Computed values

- monoclinic Sr₂AgGe [P2₁/m]: DFT (r2SCAN) plasma frequency 2.36 eV, rms Fermi velocity 3.24 ×10⁵ m/s, resistivity times mean free path 30.5 ×10⁻¹⁶ Ω m², lowest plasma frequency 1.61 eV, highest plasma frequency 3.02 eV, resistivity times mean free path along best axis 18.9 ×10⁻¹⁶ Ω m²
- orthorhombic Ta₆FeRu₅ [Immm]: DFT (r2SCAN) volume 16 Å³/atom